HfCuZn (Immm) by DFT (r2SCAN) => wavelength (dip in reflectance) 420 nm, reflectance (dip in reflectance) 43 %